exchange reaction C2H4O2 + [Sb(OH)4]⁻ ⇌ H2O + [Sb(C2H3O2)(OH)3]⁻ in aq. solution, ligand, in any protonation state: acetate | PBE0-D3(BJ)/SMD//B3LYP-D4 with no outer waters (remark: not checked against measurements, and ωB97M-V/SMD's mean absolute error on binding constants is 8.1 log units) | log10 of the equilibrium constant at 25 °C: 8.2
gaseous WOF4(OMe2), name: (dimethyl ether)tetrafluorooxotungsten | PBE0-D3(BJ)//ωB97X-D3(BJ) (remark: not checked against measurements) | vertical ionization energy: 11.29 eV | adiabatic ionization energy (the cation is in loosely held pieces): 10.14 eV | vertical electron affinity: 1.17 eV | adiabatic electron affinity: 1.72 eV | anion vertical detachment energy: 2.42 eV